[r²SCAN] InGaZnO₄ with an amorphous structure, O atom (bonded to 3 In and 1 Ga; 3.65 Å from the defect) at an O vacancy holding one H (charge +1; as H on metal; the missing O was bonded to 2 In and 2 Zn; nearest metals In at 2.0 Å, Zn at 2.2 Å, Zn at 2.2 Å, In at 2.6 Å and Zn at 3.2 Å) (remark: such values missed their lab check; a learned potential made the glass): ¹⁷O C_Q = -4.31 MHz, asymmetry parameter η of the electric field gradient tensor = 0.83